Simulation summary

Co<sub>4</sub>Er<sub>4</sub>B<sub>3</sub>C (space group Fmmm, #69)
functional: DFT-PBEsol
ρ: 8.560 g/cc
mean distance to the closest neighbouring atom: 2.041 Å
unit-cell edge length a: 7.317 Å
lattice parameter b: 7.410 Å
unit cell dimension c: 13.58 Å
average bond length from C to its 2 closest atoms: 1.796 Å